crystal & system & theory & remark & ¹⁷O quadrupole coupling C_Q (eQV_zz/h) [MHz] \\
\hline
a-In-Ga-O (cation ratio In:Ga = 1:1) & O atom (bonded to 1 In and 2 Ga; to 1 In and 3 Ga without the defect; 3.74 Å from the defect) at interstitial H (charge -1; as a hydroxyl; nearest metals In at 2.5 Å, In at 2.5 Å, In at 2.6 Å, In at 2.8 Å and Ga at 3.0 Å) & HSE06 on r2SCAN geometries & such values missed their lab check; a learned potential made the glass; metals trap two of the electrons, and in HSE06 such forms are almost never as stable as charge +1; includes a lasting rearrangement of the glass & 5.59 \\